First-principles data

r2SCAN+rVV10 predicts that F-43m AlAs(110) on Ia-3 Mg3P2(110) has a work of separation of 0.894 J/m2, a minimum distance across the interface d<sub>min</sub> of 2.36 angstrom and an interface dipole (ID) of 1.06 eV.